rev-vdW-DF2 gives the band of the Si-O stretch of OH bonded to Si (mixed with the bend of OH bonded to Si; motion of the slab's own bonds; 9 modes per cell) at the reacting site before the step O-SiMe3* + AlCl3 → O-AlCl2* + SiMe3Cl (earlier: SiMe3(NMe2) binds at O-H and loses NMe2 as HNMe2) on α-cristobalite SiO2(101) with 4.9 single silanols per nm² (1.6 nm² cell) (remark: not checked against measurements) a per-cell infrared absorption intensity for light polarized normal to the surface of 580 km/mol.